formula, space group, case, functional, remark, result
4H-SiC, -, "Mg_{Si}–P_{Si} complex, in its lowest form at each charge", HSE06 hybrid DFT, not checked against measurements, "minimum principal component of the elastic dipole tensor, charge state -1, Fermi level at the valence band maximum (positive for expansion) 5.5 eV; elastic dipole tensor, middle principal component, q = -1, EF at VBM, positive if the defect expands the lattice 7.8 eV; maximum principal elastic dipole, charge -1, EF − E_VBM = 0 (positive for expansion) 8.0 eV"
θ-Al2O3, "C2/m, monoclinic", "F_{O}–Ga_{Al} complex, in its lowest form at each charge", DD-r²SCAN, the pair may not be bound; not checked against measurements, "minimum principal component of the elastic dipole tensor, charge state +1, Fermi level at the valence band maximum (positive for expansion) 3.8 eV; elastic dipole tensor, middle principal component, q = +1, EF at VBM, positive if the defect expands the lattice 5.0 eV; maximum principal elastic dipole, charge +1, EF − E_VBM = 0 (positive for expansion) 5.8 eV"